Calculated properties

The (101) face of BMn2 in I4/mcm, No. 140 (thickness t = 4.7 Å) was studied in PBEsol (remark: doubtful), where its work function equals 4.3 eV. Within r²SCAN, CoPt3Ni4 in P4/mmm is found to have a density of states within about 0.4 eV of the Fermi level of 1.064 states/eV per atom, a spin polarisation near the Fermi level of -62.10 % and a largest spin moment on one atom of 2.025 μB. W replacing Mo (W_Mo) in Mo2RhTa3 in P4/mmm, No. 123 (on 1 of 8 sublattice sites) was studied in PBEsol, where its density of states within about 0.4 eV of the Fermi level equals 0.651 states/eV per atom. The (100) face of LaTe4Tl5 in C2/m, No. 12 (thickness t = 9.9 Å) was studied in HSE06, where its mean distance to the nearest neighbour equals 3.255 Å, its distance between the film's outermost nuclei equals 7.853 Å and its shortest distance between two atoms equals 3.186 Å. AgCa3Cu7Zn in R-3m, No. 166 was studied in MS-PBEl (remark: doubtful: it includes the strain energy of another functional's geometry), where its formation energy equals -0.1 eV per atom. Within r²SCAN, the (100) surface of MgLa2Y in I-4m2 (7.4 Å film) is found to have a surface energy of 0.8 J/m². Al2IrLa in R3m, No. 160 was studied in r2SCAN+rVV10, where its density of states within about 0.4 eV of the Fermi level equals 0.636 states/eV per atom. Within r²SCAN, CaCdGe in P4/nmm, No. 129 is found to have a volume of 24 Å³ per atom. Se replacing P (Se_P) (next to 1 Al and 3 Ga) in AlAs5Ga6P2 in Cm, No. 8 (on 1 of 6 sublattice sites) was studied in LDA (remark: doubtful: it includes the strain energy of another functional's geometry), where its substitution energy equals 0.6 eV. Within LDA, the (110) face of NPTi3 in Cmcm, No. 63 (thickness t = 12.1 Å) is found to have a density of states within about 0.2 eV of the Fermi level of 0.692 states/eV per atom. Within PET-OMAD-S (machine-learned potential), ZrTiZn4Al10 in P-1 (remark: doubtful) is found to have a formation energy of -0.2 eV per atom. Within PBEsol, the (0001) face of CaY3 in P6_3/mmc, No. 194 (thickness t = 11.4 Å) is found to have a work function of 3.2 eV. Within r²SCAN, Al3Co2Nb in P4/mmm, No. 123 is found to have a lattice constant a of 2.839 Å and a lattice constant c of 9.687 Å. Within PBEsol, the (10-10) face of LaMgZn in P-62m, No. 189 (thickness t = 19.1 Å) is found to have a surface energy of 1.1 J/m². Within r²SCAN, N replacing Ge (N_Ge) (site 1 of 3) in Ge3Si4Sn5 in P3m1, No. 156 (on 1 of 9 sublattice sites) (remark: doubtful) is found to have a net spin moment of the cell of 0.341 μB and a largest spin moment on one atom of 0.026 μB. A neutral Ga antisite on the Hf site (Ga_Hf) in Ga3Hf3NiRh2 in P31m, No. 157 (periodic cell with 27 atoms) was studied in optB86b-vdW, where its density of states within about 0.4 eV of the Fermi level equals 0.505 states/eV per atom.